Computed values

HISS gives iron replacing hafnium in monoclinic hafnium(IV) oxide (net spin 4 μB at charge 0 and 5 μB at charge -1) (remark: the spin is unsure; such values missed their lab check) a vertical emission energy if radiative (electron capture at charge 0) of 4.44 eV.
DFT-r2SCAN predicts that manganese replacing silicon in beta-trisilicon tetranitride (P6_3/m) (net spin 4 μB at charge -1 and 5 μB at charge -2) (remark: such energies were too low in their lab check) has a vertical emission energy if radiative (electron capture at charge -1) of 1.65 eV, a vertical photoionization energy (electron release from charge -2) of 3.12 eV, a vertical emission energy if radiative (hole capture at charge -2) of 1.87 eV and a vertical photoionization energy (hole release from charge -1) of 3.34 eV.
DD-r2SCAN gives sulfur at a substitutional site in elemental silicon (net spin 0 μB at charge +2 and 1 μB at charge +1) (remark: such values missed their lab check) a vertical emission energy if radiative (electron capture at charge +2) of 0.66 eV, a vertical photoionization energy (electron release from charge +1) of 0.72 eV, a vertical emission energy if radiative (hole capture at charge +1) of 0.43 eV and a vertical photoionization energy (hole release from charge +2) of 0.49 eV.